Calculated properties

LaScNi2Si2 [P-3m1], (11-20) surface, 4.1-Å-thick slab / r2SCAN meta-GGA / N(E) within ~0.2 eV of E_F: 0.772 states/eV per atom